Computed values

tetragonal Li<sub>2</sub>GeN<sub>2</sub> in I-42d by r²SCAN → energy of formation -0.6 eV per atom
monoclinic Ba<sub>2</sub>PtSb<sub>2</sub> in C2/m by GGA-PBEsol → energy of formation -0.9 eV per atom
triclinic Bi<sub>7</sub>GaTi<sub>16</sub>O<sub>44</sub> in P1 by r2SCANh → energy of formation -2.8 eV per atom
rhombohedral ZnHfO<sub>3</sub> in R3c by r²SCAN → energy of formation -2.9 eV per atom
AgMg2AlSe4 in I-42m by r2SCAN+rVV10 → energy of formation -1.1 eV per atom
tetragonal SnGeO<sub>4</sub> in P-42<sub>1</sub>m by r²SCAN → energy of formation -1.8 eV per atom
triclinic Mg<sub>16</sub>Sn<sub>8</sub>Ge<sub>8</sub>P<sub>31</sub>N in P1 by r2SCANh → energy of formation -0.4 eV per atom
rhombohedral Ba<sub>2</sub>PdSi in R3m by r2SCAN+rVV10 → energy of formation -0.6 eV per atom